compound; symmetry; system; functional; change in cell volume [%]
trigonal LaYIn2O6; No. 156; under 9 GPa; r2SCAN meta-GGA; -5.493
rhombohedral RuCo2NiSi8; No. 160; under 5 GPa; r2SCAN meta-GGA; -2.461
TaNbSeSTe2; P3m1; at 8 GPa; r2SCAN+D3(BJ); -12.02
tetragonal TiWO5; No. 107; under 12 GPa; DFT (PBE); -8.811
CoPd; R-3m; at 6 GPa; DFT (PBEsol); -2.591
tetragonal ordered CsPbCl1.5Br1.5; No. 99; under 1 GPa; DFT (PBEsol); -4.337
tetragonal ordered Hf0.5Ti0.5O2; No. 115; under 12 GPa; r2SCAN meta-GGA; -5.422
AgLaNb2O7; I-4m2; at 7.5 GPa; DFT (PBEsol); -6.131
tetragonal Sr2TiNbO6; No. 123; under 2 GPa; DFT (PBE); -1.135
tetragonal ordered PbHf0.5Ti0.5O3; No. 123; under 5 GPa; DFT (PBE); -2.795
hexagonal LuAuSn; No. 186; under 1.5 GPa; DFT (PBEsol); -1.612
SnSi4C3Ge2; R3m; at 2 GPa; DFT-LDA; -1.527